DFT results

According to r²SCAN ΔSCF, a Ga atom (neighbours O at 1.82, 1.84, 1.87 and 1.94 Å; nearest metal Zn at 3.15 Å) in InGaZnO4 (amorphous, quench rate = 270 K/ps) (non-defective cell, melt-quench realization 7) (remark: not checked against measurements; a learned potential made the glass) has an E_B(Ga 2p) − ⟨E_B(Ga 2p, defect-free film)⟩ of 0.05 eV.